| crystal | space group | case | method | remark | result |
|---|---|---|---|---|---|
| the reaction Mo(PhEt)2* → Mo(cyclo[C(CHCH3)CHCHCHCHCH])(PhEt)* + H* on Mo(321) precovered with 5.4 CO per nm² | - | 1.67 nm² cell, PhEt: ethylbenzene | r²SCAN+rVV10//rev-vdW-DF2 | the same calculation in rev-vdW-DF2 missed its lab check on clean surfaces' barriers; the barrier may be too low, as DFT didn't follow the whole path | TS energy vs. gas-phase reactant -3.74 eV; E_TS(covered) − E_TS(clean), both relative to the gas phase 2.21 eV |
| cobalt (Co) | Fm-3m, #225 | type-B ledge (close-packed, with a triangular microfacet as its riser) on the (111)-oriented surface, vicinal (775), 13.4 Å terraces, step height 1 ML, no reconstruction, Co site with CN = 7 for r_cut = 2.94 Å | DFT-PBEsol | - | z − z_bulk (z along the outward normal of the vicinal surface) -0.11 Å; average bond length change relative to bulk -2.1 %; occupied d-band center relative to the Fermi level -2.00 eV; magnetic moment on the atom 1.80 μB |
| aluminum nitride (AlN) | - | Be atom occupying an Al lattice site adjacent to a Ti atom occupying an Al lattice site, charge +1, spin 1/2, about Cs symmetry, nucleus: Al with 4 N at 1.89 to 1.90 Å, 2.84 Å from the atom with the most spin | PBEsol on HSE06 geometries | - | ²⁷Al quadrupolar coupling constant 1.57 MHz; integrated spin magnetization in the atom's Voronoi volume -0.002 electrons |
| gallium nitride (GaN) | - | Zn atom occupying a Ga lattice site adjacent to a vacant Ga site, overall spin moment 0 μB when the defect charge is 0, 1 μB when it is -1, metastable arrangement when it is -1 | DD-r²SCAN | the same atoms are lower as another defect | generalized coordinate change ΔQ, charge states 0/-1 2.15 amu^½ Å; largest atomic displacement between the 0 and -1 charge states 0.11 Å |
| CH2CCH adsorbed on the Hf/N-terminated HfN(100) surface | - | - | rev-vdW-DF2 | - | nearest-neighbour C_ads–Hf_surf distance 2.37 Å; maximum C-H bond length within the adsorbate 1.10 Å; d_max(C-C) within the adsorbate 1.36 Å |
| the gas-phase ligand exchange MoCl5 + Al(N(CH3)2)3 → Mo(N(CH3)2)Cl4 + Al(N(CH3)2)2Cl | - | - | PBE0-D3(BJ)//ωB97X-D3(BJ) | not checked against measurements | enthalpy of TS 2 of 2 at 298 K relative to the separated reactants, doublet surface -123.6 kJ mol⁻¹ |
| hydroxylated h-La2O3(0001) with 10.0 OH/nm² | - | reaction O-H* + O-Ta(NtBu)(NEt2)2* → (O)2Ta(NtBu)(NEt2)* + HNEt2 (later ligand exchange; following O-H* + Ta(NtBu)(NEt2)3 → O-Ta(NtBu)(NEt2)2* + HNEt2; the grafted Ta is bonded to one O and one OH of the surface), slab model with a 1.20 nm² lateral cell | ωB97M-V//r²SCAN+rVV10 | not checked against measurements | best-site reaction energy, products separated 0.37 eV |
| zinc-blende GaSb | F-43m | vacancy on Ga's site, charge -3, no free-carrier scattering, 1e20 defects/cm³, 300 K, relaxation-time approximation | r²SCAN + T-matrix and Boltzmann transport | this method missed its lab check on dopants that give free carriers; the defect's scattering is probably a little low; a lower structure may have been missed; this charge state may not be the stable one | upper cutoff frequency for 50% of the cumulative phonon thermal conductivity 0.90 THz; phonon mean free path at 50% cumulative thermal conductivity 310 nm |
| zinc sulphide (ZnS) | F-43m, #216 | substitutional P on the S site at the S-core 30° Shockley partial, Burgers vector 1/6⟨112⟩, line along ⟨110⟩, glide plane (111), core structure: glide set, unreconstructed, one defect per 15.2 Å of line | HSE06 on r²SCAN geometries | the same calculation in r2SCAN missed its lab check in Si; includes the potential of a charged line, which depends on the cell | binding energy to the dislocation (positive = attractive) for a mid-gap Fermi level, charge state +1 at the core and -1 in the bulk 1.17 eV; binding energy to the dislocation in charge state +1 (positive = attractive) 3.71 eV; binding energy to the dislocation in charge state -1 (positive = attractive) -0.31 eV |
| hydroxylated anatase TiO2(001) surface (4.7 terminal OH/nm²) | - | C atom (bonded to 3 H and Al; one of 3 alike) of intact adsorbed AlMe3, adsorbed at a surface density of 0.78 × 10¹⁴ per cm² | HSE06 ΔSCF on r²SCAN+rVV10 geometries | not checked against measurements; the real surface's full reconstruction is left out; at best metastable, as a reacted form is lower | C 1s binding energy shift relative to C bonded to 3 H and Al in gas-phase trimethylaluminum -1.39 eV |
| subsurface interstitial H under the ferromagnetic Ni(111) surface | - | 7 H adatoms per cell (14.7 nm⁻²), the most weakly bound one moved to its preferred site between 2.15 and 4.3 Å deep while the rest remain adsorbed | r²SCAN+rVV10 on rescaled rev-vdW-DF2 geometries | the same calculation in rev-vdW-DF2 missed its lab check on pure metals | E_rel with respect to H_ads 0.73 eV |
| (V_O + H) complex near the interface of a Hf0.5Zr0.5O2/SiO2 stack on a Si(001) substrate | - | 0.1 Å on the Hf0.5Zr0.5O2 side of interface 2, the first interface of SiO2 with Hf0.5Zr0.5O2 | DFT-HSE06 | one site in one model; the passivant doesn't stay bonded at the defect; its depth differs with its charge | net spin polarization N↑ − N↓ in charge state +3 0.00 μB; d(H–O), shortest bond of the H atom, q = +3 0.965 Å; IAO partial charge on H (charge state +3) 0.43 e |
| nickel monoaluminide (NiAl) | Pm-3m, #221 | Nb diffusing by the vacancy mechanism, occupying the Ni lattice site, associated with a missing Ni atom | PBEsol on r²SCAN geometries | not checked against measurements | solute–vacancy binding energy (positive = attractive) 0.16 eV |
| VN | P-6m2 | Zr on V's site, rich limits set by the pure elements or spontaneous vacancies, ignoring other compounds | PBEsol on r²SCAN geometries | not checked against measurements | solution energy of Zr under V-rich conditions, relative to bulk Zr 1.38 eV; solution energy of Zr under N-rich conditions, relative to bulk Zr -1.38 eV |
| surface step SiH3N(CH3)2* → N(CH3)2* + SiH3* on molybdenum/silicon-terminated tetragonal MoSi2(110) | - | - | rev-vdW-DF2 | this method missed its lab check | activation energy (E_a) relative to the adsorbed reactant state 0.74 eV; TS energy vs. gas-phase reactant -1.06 eV |
| β-gallium(III) oxide | - | Ca atom occupying a Ga lattice site adjacent to a Ti atom occupying a Ga lattice site, charge +1, spin 1/2, on the Ga site with 6 O at a mean 2.00 Å and the Ga site with 6 O at a mean 2.00 Å, about C1 symmetry, nucleus: Ca with 6 O at 2.14 to 2.30 Å, part of the defect, 2.3 Å from the atom with the most spin | DFT-HSE06 | the isotropic part lacks core polarization | principal ⁴³Ca hyperfine coupling smallest in magnitude 1.43 MHz; principal ⁴³Ca hyperfine coupling of middle magnitude 2.70 MHz; ⁴³Ca hyperfine tensor eigenvalue of largest absolute value 2.78 MHz |